Crystal & Space group & Case & Method & Remark & Result \\
\hline
ordered AlP$_{0.25}$As$_{0.25}$Sb$_{0.5}$ & P1, no. 1 & neutral vacant P site, 32-atom cell & WC & - & calculated E$_{gap}$ (HOMO-LUMO) 0.000 eV \\
Bi6Te5Se & P3m1 & - & HSEsol & doubtful: the step to a band edge, which was taken from another method's bands, may not hold here & calculated E$_{gap}$ (HOMO-LUMO) 0.184 eV \\
ordered Si$_{0.5}$Ge$_{0.375}$Sn$_{0.125}$ & P3m1, no. 156 & substitutional B on the Si site (next to 4 Si), 1 in 16 & DFT-PBE & - & calculated E$_{gap}$ (HOMO-LUMO) 0.000 eV \\
BiSb$_3$Te$_6$ & Cm, no. 8 & - & RPBE+D3 & - & calculated E$_{gap}$ (HOMO-LUMO) 0.035 eV \\
ordered Sc$_{0.2}$In$_{0.4}$Al$_{0.4}$N & R3m, no. 160 & substitutional Cd on the Al site (site 1 of 2), 25% Cd & DFT-PBEsol & doubtful: the moment doesn't fit the electron count, so bands are partly filled on this k-mesh & calculated E$_{gap}$ (HOMO-LUMO) 0.000 eV \\
alpha-PbO2-type F$_2$Zn & - & substitutional Cu on the Zn site, 25% Cu & r2SCAN0+D4 & - & calculated E$_{gap}$ (HOMO-LUMO) 6.043 eV; net spin magnetic moment per cell 1 μ_B; highest spin moment of any atom 0.865 μ_B \\
trigonal Se & P3221 & Sb substituting for Se, 11.1% Sb & RPBE+D3(BJ) & - & calculated E$_{gap}$ (HOMO-LUMO) 0.000 eV \\
ordered Sn$_{0.75}$Ge$_{0.25}$O$_2$ & Immm, no. 71 & neutral vacant Sn site (site 1 of 2), 24-atom cell & DFT-HSE06 & - & calculated E$_{gap}$ (HOMO-LUMO) 0.416 eV; net spin magnetic moment per cell 4 μ_B; highest spin moment of any atom 0.593 μ_B \\
LaNaO$_6$Ti$_2$ & I$\bar{4}$2m, no. 121 & substitutional Ca on the Na site, 1 in 4 & PBE0 & - & calculated E$_{gap}$ (HOMO-LUMO) 0.000 eV \\
ordered Ge$_{0.625}$Si$_{0.375}$ & P3m1, no. 156 & substitutional Sn on the Si site (site 1 of 6), 1 in 18 & DFT-PBEsol & - & calculated E$_{gap}$ (HOMO-LUMO) 0.135 eV \\
Pb3Sn3S3Te2Se & Cm & neutral S-on-Pb antisite (site 2 of 2), 36-atom cell & DFT-PBEsol & - & calculated E$_{gap}$ (HOMO-LUMO) 0.143 eV \\
ordered Ga$_{0.5}$Al$_{0.5}$As$_{0.5}$Sb$_{0.5}$ & P3m1, no. 156 & substitutional Sn on the Al site, 1 in 9 & DFT (LDA) & - & calculated E$_{gap}$ (HOMO-LUMO) 0.000 eV \\
MoSi$_6$W$_2$ & C222, no. 21 & - & optB88-vdW & - & calculated E$_{gap}$ (HOMO-LUMO) 0.000 eV \\
Bi$_3$Sb$_3$Se$_2$Te$_4$ & P3m1, no. 156 & neutral Sb self-interstitial, 36-atom cell & PBE+D3(BJ) & - & calculated E$_{gap}$ (HOMO-LUMO) 0.000 eV \\
GeSi$_8$Sn$_3$ & P31m, no. 157 & substitutional Sb on the Si site (next to 1 Si and 3 Sn), 12.5% Sb & DFT-PBEsol & - & calculated E$_{gap}$ (HOMO-LUMO) 0.000 eV \\
ordered Ge$_{0.5}$Si$_{2.5}$N$_4$ & Pm, no. 6 & substitutional C on the N site (site 2 of 8), 6.25% C & PBE0@PBE & - & calculated E$_{gap}$ (HOMO-LUMO) 2.453 eV; net spin magnetic moment per cell 1 μ_B; highest spin moment of any atom 0.227 μ_B \\
ordered Cd$_{0.4}$Zn$_{0.6}$Se$_{0.6}$Te$_{0.4}$ & Cm, no. 8 & substitutional S on the Se site (next to 4 Zn), 1 in 9 & DFT-PBEsol & - & calculated E$_{gap}$ (HOMO-LUMO) 0.000 eV \\
AgAsBa & P6$_3$/mmc, no. 194 & substitutional Se on the As site, 1 in 8 & DFT (LDA) & - & calculated E$_{gap}$ (HOMO-LUMO) 0.000 eV \\
Al$_3$N$_7$Sc$_4$ & R$\bar{3}$m, no. 166 & substitutional Zn on the Al site (site 2 of 2), 11.1% Zn & DFT-PBEsol & - & calculated E$_{gap}$ (HOMO-LUMO) 0.000 eV \\
BaScGeH & P-6m2 & - & PW91 & - & calculated E$_{gap}$ (HOMO-LUMO) 0.000 eV \\
ordered W$_{0.75}$Mo$_{0.25}$O$_3$ & P4mm, no. 99 & - & DFT-PBEsol & - & calculated E$_{gap}$ (HOMO-LUMO) 0.118 eV \\
ordered Sb$_2$Se$_{1.5}$Te$_{1.5}$ & P$\bar{1}$, no. 2 & neutral vacant Sb site (site 2 of 2), 30-atom cell & optB86b-vdW & - & calculated E$_{gap}$ (HOMO-LUMO) 0.000 eV \\
ordered W$_{0.5}$Mo$_{0.5}$S$_{1.75}$Se$_{0.25}$ & P3m1, no. 156 & substitutional vanadium on the Mo site (next to 3 S and 3 Se), 25% V & optB86b-vdW+U & - & calculated E$_{gap}$ (HOMO-LUMO) 0.000 eV \\
ZrSn2S6 & - & P substituting for S (next to 1 Sn and 2 Zr) in a sheet, 8.33% P & DFT-PBEsol & - & calculated E$_{gap}$ (HOMO-LUMO) 0.000 eV \\
ordered Hf$_{0.5}$Zr$_{0.5}$O$_2$ & P$\bar{4}$m2, no. 115 & substitutional Sb on the Zr site, 1 in 4 & HSE06@PBE & - & calculated E$_{gap}$ (HOMO-LUMO) 0.972 eV; net spin magnetic moment per cell 0.999 μ_B; highest spin moment of any atom 0.219 μ_B \\
ordered Sn$_{0.5}$Ge$_{0.5}$Se$_{0.5}$Te$_{0.5}$ & R3m, no. 160 & substitutional In on the Sn site, 1 in 7 & DFT-PBEsol & - & calculated E$_{gap}$ (HOMO-LUMO) 0.000 eV \\
BiSbSe$_3$ & R3m, no. 160 & under -0.5% of biaxial strain in the (0001) plane & PBE+D3(BJ) & - & calculated E$_{gap}$ (HOMO-LUMO) 0.034 eV \\
rutile F$_2$Mg & - & neutral vacant Mg site, 24-atom cell & DFT-r2SCAN & - & calculated E$_{gap}$ (HOMO-LUMO) 0.000 eV \\
hexagonal GeSb4Te7 & P-3m1 & Bi substituting for Te (site 1 of 4), 1 in 28 & DFT-r2SCAN & - & calculated E$_{gap}$ (HOMO-LUMO) 0.000 eV \\
Ge5SiN8 & R-3m & S substituting for N (next to 4 Ge), 1 in 16 & DFT-PBE & - & calculated E$_{gap}$ (HOMO-LUMO) 0.000 eV \\
ordered W$_{0.5}$Mo$_{0.5}$S$_{1.5}$Te$_{0.5}$ & P3m1, no. 156 & under +3% of biaxial strain in the (0001) plane (on the ordered crystal's own axes) & r2SCAN+rVV10 & - & calculated E$_{gap}$ (HOMO-LUMO) 0.068 eV \\
ordered WS$_{0.5}$Se$_{1.5}$ & P3m1, no. 156 & neutral vacant W site (next to 6 Se), 24-atom cell & DFT-PBEsol & doubtful: the moment doesn't fit the electron count, so bands are partly filled on this k-mesh & calculated E$_{gap}$ (HOMO-LUMO) 0.000 eV \\